DFT results

Q: What does HSE06 give for a 2D sheet of CoTeI?
A: The electron work function is 5.1 eV.

Q: What does rMS-RPBEl give for a (110) film of HfPd2Sn (about 9 Å thick, with Zr for the outermost Hf)?
A: The electron work function is 3.9 eV.